Computed values

CaCoSi in P4/nmm, Mn substituting for Co, 1 in 8
functional: r2SCAN+rVV10
mean density of states in a window of roughly ±0.4 eV centred on E_F: 0.597 states/eV per atom

Pd5Pt5Fe2 in C2/m, monoclinic, zinc replacing palladium (Zn_Pd) (next to 2 Fe, 4 Pd and 6 Pt), substituted fraction x = 1/15
functional: HSE12s
mean density of states in a window of roughly ±0.4 eV centred on E_F: 0.385 states/eV per atom
near-E_F spin polarization: -37.88 %
net magnetic moment of the simulation cell (spin only): 33.46 μB
largest local magnetic moment (spin contribution): 3.975 μB

Ni3TiSi8 in R-3m, rhombohedral
functional: HISS
mean density of states in a window of roughly ±0.4 eV centred on E_F: 0.253 states/eV per atom

RhIrMnTa in I-4m2, tetragonal
functional: r2SCAN meta-GGA
mean density of states in a window of roughly ±0.4 eV centred on E_F: 0.650 states/eV per atom
largest local magnetic moment (spin contribution): 3.642 μB

Ni12Mn3Ta in P4/mmm, tetragonal, iron replacing nickel (Fe_Ni) (site 3 of 5), 4.17% Fe-doped
functional: DFT (PBEsol)
mean density of states in a window of roughly ±0.4 eV centred on E_F: 0.933 states/eV per atom
near-E_F spin polarization: 15.52 %
net magnetic moment of the simulation cell (spin only): 28.29 μB
largest local magnetic moment (spin contribution): 3.252 μB

AlScGe in P4/nmm, tetragonal, hafnium replacing scandium (Hf_Sc), substituted fraction x = 1/8
functional: revTPSS
mean density of states in a window of roughly ±0.4 eV centred on E_F: 0.466 states/eV per atom

Pd2Si in P31m, Sn substituting for Pd (4-fold site), 1 in 18
functional: r2SCAN meta-GGA
mean density of states in a window of roughly ±0.4 eV centred on E_F: 0.236 states/eV per atom

Ga3Cu2Zr2 in P2_1/m, monoclinic
functional: SOGGA
remark: doubtful: the average over energy may be far from the value at the Fermi level itself, and can even change the other way
mean density of states in a window of roughly ±0.4 eV centred on E_F: 0.379 states/eV per atom

Na16Ba6N in Im-3m, neutral Ba interstitial, 46-atom cell
functional: HSE06 hybrid DFT
mean density of states in a window of roughly ±0.4 eV centred on E_F: 0.669 states/eV per atom

fluorite-type Sn2Pt, chromium replacing platinum (Cr_Pt), substituted fraction x = 1/8
functional: HISS
mean density of states in a window of roughly ±0.4 eV centred on E_F: 0.234 states/eV per atom
net magnetic moment of the simulation cell (spin only): 3.633 μB
largest local magnetic moment (spin contribution): 3.857 μB

Pd4YMg3 in P4/mmm, tetragonal, neutral vacancy on the yttrium sublattice (V_Y), 32-atom simulation cell
functional: r2SCAN meta-GGA
mean density of states in a window of roughly ±0.4 eV centred on E_F: 0.361 states/eV per atom

Zn2Pu in Fd-3m, cubic, hafnium replacing plutonium (Hf_Pu), substituted fraction x = 1/8
functional: DFT-LDA
mean density of states in a window of roughly ±0.4 eV centred on E_F: 1.659 states/eV per atom
near-E_F spin polarization: 66.15 %
net magnetic moment of the simulation cell (spin only): 37.4 μB
largest local magnetic moment (spin contribution): 5.129 μB

CuSbSnS4 in Imma, orthorhombic, mercury replacing antimony (Hg_Sb), substituted fraction x = 1/4
functional: HSE06 hybrid DFT
mean density of states in a window of roughly ±0.4 eV centred on E_F: 0.143 states/eV per atom

Rh8Y3Mg in Cm, monoclinic, neutral rhodium antisite on the yttrium site (Rh_Y) (next to 3 Mg, 12 Rh and 1 Y), 36-atom simulation cell
functional: HSE06 hybrid DFT
mean density of states in a window of roughly ±0.4 eV centred on E_F: 0.564 states/eV per atom

AuCuO2 in P6_3/mmc, hexagonal, nitrogen replacing oxygen (N_O), substituted fraction x = 1/16
functional: DFT (PBEsol)
mean density of states in a window of roughly ±0.4 eV centred on E_F: 0.689 states/eV per atom
near-E_F spin polarization: 2.78 %
net magnetic moment of the simulation cell (spin only): 5.539 μB
largest local magnetic moment (spin contribution): 0.607 μB

Mg4BaGeSi2 in P4/mmm, tetragonal
functional: DFT-LDA
mean density of states in a window of roughly ±0.4 eV centred on E_F: 0.183 states/eV per atom

BiPd6Ti in P4/mmm, tetragonal, neutral vacancy on the titanium sublattice (V_Ti), 32-atom simulation cell
functional: DFT (PBEsol)
remark: doubtful: the average over energy may be far from the value at the Fermi level itself, and can even change the other way
mean density of states in a window of roughly ±0.4 eV centred on E_F: 0.522 states/eV per atom

Zn2Ni3B in C2/m, monoclinic, gallium replacing boron (Ga_B), substituted fraction x = 1/6
functional: r2SCAN meta-GGA
mean density of states in a window of roughly ±0.4 eV centred on E_F: 0.403 states/eV per atom

Co3Pd2Ni5 in Cm, neutral Pd vacancy (next to 2 Co, 6 Ni and 5 Pd), 30-atom cell
functional: r2SCAN meta-GGA
mean density of states in a window of roughly ±0.4 eV centred on E_F: 1.070 states/eV per atom
near-E_F spin polarization: -73.30 %
net magnetic moment of the simulation cell (spin only): 30.19 μB
largest local magnetic moment (spin contribution): 2.147 μB

Mo4Ta in I4/mmm, tetragonal, niobium replacing molybdenum (Nb_Mo) (8-fold site), substituted fraction x = 1/20
functional: HSEsol
remark: doubtful: the average over energy may be far from the value at the Fermi level itself, and can even change the other way
mean density of states in a window of roughly ±0.4 eV centred on E_F: 0.338 states/eV per atom

Ga4NP3 in Pmm2, orthorhombic
functional: DFT (PBEsol)
mean density of states in a window of roughly ±0.4 eV centred on E_F: 0.024 states/eV per atom

LaRh3Ga2 in P6/mmm
functional: r2SCAN meta-GGA
mean density of states in a window of roughly ±0.4 eV centred on E_F: 0.479 states/eV per atom

Ca2Ni4AlSi3 in C222, Pb substituting for Si (4-fold site), 1 in 9
functional: r2SCAN meta-GGA
mean density of states in a window of roughly ±0.4 eV centred on E_F: 0.594 states/eV per atom

AlInNSb in P3m1, trigonal, neutral aluminum antisite on the indium site (Al_In), 36-atom simulation cell
functional: MS-PBEl
mean density of states in a window of roughly ±0.4 eV centred on E_F: 0.224 states/eV per atom